Calculated properties

4H-silicon carbide, point defect P_i, 4H polytype, charge +3
functional: DFT-r2SCAN
on-site force constant of P (softest direction): 22.0 eV/Å²
on-site force constant of P (intermediate direction): 26.3 eV/Å²
on-site force constant of P (stiffest direction): 26.3 eV/Å²

MgO (Fm-3m), P on Mg's site, charge +1
functional: DFT-r2SCAN
on-site force constant of P (softest direction): 21.5 eV/Å²
on-site force constant of P (intermediate direction): 21.5 eV/Å²
on-site force constant of P (stiffest direction): 24.0 eV/Å²